First-principles data

Task: estimate the HSE06 result for Zn12ScZrTi4O7N11 (Pc).
Answer: theoretical minimum direct band gap 3.65 eV, mass per unit volume 5.18 g/cc and energy relative to competing phases 48 meV per atom

Q: What does HSE06 give for MoWSeS3 (Pnma)?
A: The theoretical E_gap is 1.69 eV.